PBE predicts that a neutral indium vacancy (site 3 of 3) in orthorhombic ordered Sc0.5In0.5N (Amm2) (24-atom cell) has an average outward relaxation of the first-neighbor shell around the defect of 0.115 Å and a maximum host-atom displacement of 0.132 Å. r2SCAN gives a neutral aluminum vacancy in tetragonal Pt3Al (I4/mcm) (32-atom cell) an average outward relaxation of the first-neighbor shell around the defect of -0.021 Å and a maximum host-atom displacement of 0.051 Å. PBEsol gives a neutral silicon vacancy (site 8 of 8) in monoclinic GeSi2 (Cm) (36-atom cell) an average outward relaxation of the first-neighbor shell around the defect of -0.215 Å and a maximum host-atom displacement of 0.344 Å. rVV10 gives a neutral tellurium vacancy (next to 3 Nb) in hexagonal NbMoTe4 (P-6m2) (24-atom cell) an average outward relaxation of the first-neighbor shell around the defect of 0.292 Å and a maximum host-atom displacement of 0.593 Å. PBEsol predicts that neutral antimony on the aluminum site in trigonal In2AlSbAs2 (P3m1) (24-atom cell) has an average outward relaxation of the first-neighbor shell around the defect of 0.192 Å and a maximum host-atom displacement of 0.262 Å. LDA gives a neutral O vacancy in PdCrO2 (C2/m) (32-atom cell) an average outward relaxation of the first-neighbor shell around the defect of -0.193 Å and a maximum host-atom displacement of 0.377 Å. PBE predicts that a neutral zinc vacancy (site 2 of 3) in orthorhombic CdZn5O6 (Pmm2) (24-atom cell) has an average outward relaxation of the first-neighbor shell around the defect of 0.201 Å and a maximum host-atom displacement of 0.255 Å. r2SCAN gives a neutral selenium vacancy (next to 1 Hf, 3 Se and 3 Zr) in rhombohedral ordered Hf0.5Zr0.5Se2 (R-3m) (24-atom cell) an average outward relaxation of the first-neighbor shell around the defect of -0.200 Å and a maximum host-atom displacement of 0.682 Å. LDA gives a neutral oxygen vacancy (next to 1 Nb and 2 Ti) in tetragonal TiNbO4 (P-421m) (24-atom cell) an average outward relaxation of the first-neighbor shell around the defect of 0.060 Å and a maximum host-atom displacement of 0.250 Å. PBEsol gives a neutral hafnium vacancy in trigonal HfZr2N3 (P-3m1) (24-atom cell) an average outward relaxation of the first-neighbor shell around the defect of 0.107 Å and a maximum host-atom displacement of 0.107 Å. LDA gives a neutral oxygen vacancy (next to 1 Hf, 1 Nb and 1 Ti) in monoclinic TiHf2NbO8 (C2/m) (36-atom cell) an average outward relaxation of the first-neighbor shell around the defect of -0.110 Å and a maximum host-atom displacement of 0.196 Å. PBE gives neutral silicon on the molybdenum site in tetragonal ordered W0.5Mo0.5Si2 (P4/mmm) (24-atom cell) an average outward relaxation of the first-neighbor shell around the defect of 0.027 Å and a maximum host-atom displacement of 0.036 Å. r2SCAN gives a neutral indium vacancy (site 2 of 5) in triclinic In5AlAs6 (P1) (36-atom cell) an average outward relaxation of the first-neighbor shell around the defect of -0.292 Å and a maximum host-atom displacement of 0.378 Å. r2SCAN gives a neutral Ag vacancy in Li2AgSn (Fm-3m) (32-atom cell) an average outward relaxation of the first-neighbor shell around the defect of -0.041 Å and a maximum host-atom displacement of 0.077 Å. PBE predicts that a neutral arsenic vacancy in hexagonal Zr5Bi3As (P63/mcm) (36-atom cell) has an average outward relaxation of the first-neighbor shell around the defect of -0.150 Å and a maximum host-atom displacement of 0.203 Å. r2SCAN predicts that a neutral N vacancy (next to 2 Al and 2 B) in GaAlB2N4 (Amm2) (32-atom cell) has an average outward relaxation of the first-neighbor shell around the defect of 0.030 Å and a maximum host-atom displacement of 0.244 Å.